Computed values

- KMgBO3 in P213: HSE06 hybrid DFT computed band gap 6.2 eV